hexagonal ordered Hf₀.₅Zr₀.₅N (space group No. 187), molybdenum on the zirconium site (MoZr), substitution level 1/9 by GGA-PBEsol → substitution energy 3.0 eV
tetragonal RuPtNiAl₃ intermetallic (space group No. 99), zinc on the platinum site (ZnPt), substitution level 1/4 by r²SCAN → substitution energy 2.0 eV
orthorhombic PtSi₂ (platinum silicide) (space group No. 58), bismuth on the silicon site (BiSi), substitution level 1/16 by r²SCAN → substitution energy 1.0 eV
trigonal ZrTa₂Pt₂Se₁₀ (zirconium tantalum platinum selenide) (space group No. 156), antimony on the platinum site (SbPt) (site 2 of 2), substitution level 1/6 by SOGGA11 (remark: doubtful: it includes the strain energy of another functional's geometry) → substitution energy 0.6 eV
trigonal CoCuIn₃ intermetallic (space group No. 156), aluminum on the indium site (AlIn) (next to 3 Co and 3 Cu), substitution level 1/18 by r²SCAN → substitution energy -0.6 eV
trigonal GeBi₄Te₇ (space group No. 164), yttrium on the bismuth site (YBi) (site 2 of 2), substitution level 1/16 by vdW-DF3-opt2 (remark: doubtful: it includes the strain energy of another functional's geometry) → substitution energy -2.9 eV
trigonal Pb₂SnSe₂Te (space group No. 164), iodine on the tellurium site (ITe), substitution level 1/4 by GGA-PBEsol → substitution energy -0.1 eV
rhombohedral SrBi₂ZrO₆ (strontium bismuth zirconium oxide) (space group No. 146), germanium on the bismuth site (GeBi) (site 2 of 2), substitution level 1/8 by N12 → substitution energy 0.8 eV
trigonal ordered Sn₀.₇₅Ge₀.₂₅S₀.₂₅Se₁.₇₅ (space group No. 156), tellurium on the selenium site (TeSe) (site 7 of 7), substitution level 1/28 by PET-MAD-S 1.6+D3(BJ) (machine-learned potential) → substitution energy 0.7 eV
orthorhombic MoNi₅ intermetallic (space group No. 65), iron on the nickel site (FeNi) (site 3 of 3), substitution level 1/30 by PET-OMat-S (machine-learned potential) → substitution energy 0.2 eV
Rb2GeF6 (space group P63mc), Ba substituting for Rb (site 1 of 2), 1 in 8 by r2SCAN+D3(BJ) (remark: doubtful: it includes the strain energy of another functional's geometry) → substitution energy -0.4 eV
trigonal TaW₃S₂Se₆ (space group No. 156), bismuth on the sulfur site (BiS) (site 2 of 2), substitution level 1/6 by r2SCAN+D3(BJ) → substitution energy 2.9 eV
wolframite-type ZnMoO₄, silver on the zinc site (AgZn), substitution level 1/4 by AM05 (remark: doubtful: it includes the strain energy of another functional's geometry) → substitution energy 3.4 eV
tetragonal AgIn₅ intermetallic (space group No. 123), cadmium on the indium site (CdIn) (site 3 of 3), substitution level 1/20 by r2SCAN+SOC (remark: doubtful: it includes the strain energy of another functional's geometry) → substitution energy 0.0 eV
triclinic Ca₅Pd₂ intermetallic (space group No. 2), titanium on the calcium site (TiCa) (4-fold site), substitution level 1/20 by r2SCAN+rVV10+SOC (remark: doubtful: it includes the strain energy of another functional's geometry) → substitution energy 1.3 eV
InGa2Sb3 (space group C2), Mg substituting for In, 1 in 6 by r²SCAN (remark: doubtful: it includes the strain energy of another functional's geometry) → substitution energy -0.4 eV
orthorhombic RbCu₂VS₄ (rubidium copper vanadium sulfide) (space group No. 40), chlorine on the sulfur site (Cl(S)) (next to 2 Cu and 1 V), substitution level 1/16 by GGA-PBEsol → substitution energy 0.5 eV
orthorhombic Sr₂Pd₄ZnP₃ (strontium palladium zinc phosphide) (space group No. 21), gold on the palladium site (AuPd) (site 1 of 3), substitution level 1/12 by r²SCAN → substitution energy 0.8 eV
tetragonal Ta₄FeP (tantalum iron phosphide) (space group No. 124), zinc on the iron site (ZnFe), substitution level 1/4 by vdW-DF-cx (remark: doubtful: it includes the strain energy of another functional's geometry) → substitution energy 0.6 eV
orthorhombic Cu₂HgSiSe₂Te₂ (space group No. 42), gallium on the mercury site (GaHg), substitution level 1/4 by r2SCAN+SOC (remark: doubtful: it includes the strain energy of another functional's geometry) → substitution energy 0.2 eV
orthorhombic In₄NAs₃ (space group No. 38), germanium on the arsenic site (GeAs) (site 1 of 2), substitution level 1/12 by GGA-PBEsol → substitution energy 1.0 eV
hexagonal ordered Hf₂Se₀.₅S₀.₅ (space group No. 187), molybdenum on the hafnium site (MoHf) (3-fold site), substitution level 1/16 by MS1 → substitution energy 2.3 eV
tetragonal LaPd₅P (lanthanum palladium phosphide) (space group No. 123), selenium on the phosphorus site (SeP), substitution level 1/4 by r2SCAN+rVV10 → substitution energy 1.0 eV
La3Zn2 (space group I4/mmm), Y substituting for La (13-fold site), 1 in 15 by HSE (remark: doubtful: it includes the strain energy of another functional's geometry) → substitution energy -0.1 eV